a single Sn adatom on bare β-Si3N4(0001) by HSE06//r²SCAN+rVV10 (remark: the same calculation in r2SCAN+rVV10 missed its lab check on barriers; the surface is metastable, as it has a lower form) → hopping diffusion barrier in the easiest direction 0.959 eV
a single Ni adatom on Al(111) under 1.5% of biaxial compression by DFT-PBEsol (remark: not checked against measurements) → hopping diffusion barrier in the easiest direction 0.083 eV, barrier for exchange with a surface atom 0.492 eV
Au monomer on Rh(100) by DFT-PBEsol (remark: the same calculation in r2SCAN+rVV10 missed its lab check on barriers) → hopping diffusion barrier in the easiest direction 0.646 eV
lone Co adatom on the Ga-alloyed Cu(100) surface, with Ga in 25% of top-layer sites by RPBE (remark: not checked against measurements; the added element's arrangement is assumed) → hopping diffusion barrier in the easiest direction 0.624 eV, barrier for exchange with a surface atom 0.423 eV
graphene-supported single Sb adatom by r²SCAN+rVV10 (remark: this method missed its lab check on barriers; a barrier under about 0.01 eV isn't resolved) → hopping diffusion barrier in the easiest direction 0.000 eV
atomic Al on a single ZrS$_2$ sheet (1T polytype, isolated adatom) by DFT-PBEsol (remark: the same calculation in r2SCAN+rVV10 missed its lab check on barriers) → hopping diffusion barrier in the easiest direction 0.300 eV
Hf monomer on W(100) by r²SCAN+rVV10 (remark: this method missed its lab check on barriers; the slab's magnetism may be an artefact) → hopping diffusion barrier in the easiest direction 1.287 eV, hopping diffusion barrier in the second easiest direction 1.826 eV, barrier for exchange with a surface atom 2.030 eV
Mg monomer on Ir(111) by DFT-PBEsol (remark: the same calculation in r2SCAN+rVV10 missed its lab check on barriers) → hopping diffusion barrier in the easiest direction 0.117 eV